RPBE//r2SCAN+rVV10 predicts that the reaction RuCp2 → Ru(C5H5)* + C5H5* (RuCp2 = bis(cyclopentadienyl)ruthenium) on 0.50 ML O/W(110) in the (2×1) phase (3-fold hollow sites) (1.13 nm² cell) (remark: not checked against measurements) has an annealed-surface reaction energy, separated reactants to adsorbed products of 1.94 eV.
RPBE//r2SCAN+rVV10 gives the reaction hexyne → C6H9* + H* (by C-H scission; hexyne = 3-hexyne) on model Ru native oxide: disordered RuO$_2$ overlayer on Ru(0001), 3.8 OH per nm² (1.57 nm² cell) (remark: not checked against measurements; its electronic state is in doubt; one patch of a glass that a learned potential made) a reaction energy from the separated reactants to the adsorbed products of 0.93 eV.
ωB97M-V//r2SCAN+rVV10 gives the reaction [C6H6N]* + HfCp(OMe)3 → OMe* + [C6H6N]Hf(C5H5)(OMe)2 (HfCp(OMe)3 = (cyclopentadienyl)trimethoxohafnium) at a full inhibitor layer of aniline (bound by aniline + OH* → C6H6N* + H2O; 4.2 per nm²), less one molecule per cell, on non-crystalline HfO$_2$ with 6.7 surface OH groups per square nanometer (1.19 nm² cell) (remark: not checked against measurements; in the adsorbed product the ligand only bridges to the surface; one patch of a glass that a learned potential made) a reaction energy from the separated reactants to the adsorbed products of -0.95 eV.
r2SCAN+rVV10 gives the reaction [C4H9S]* + TiBr4 → Br* + [C4H9S]TiBr3 at a full inhibitor layer of butanethiol (bound by BuSH → C4H9S* + ½ H2; 5.6 per nm²) on clean TiN(100) surface (1.78 nm² cell) (remark: not checked against measurements; other bonds change too; the reference layer relaxed to a lower form) a reaction energy from the separated reactants to the separated products of 1.57 eV.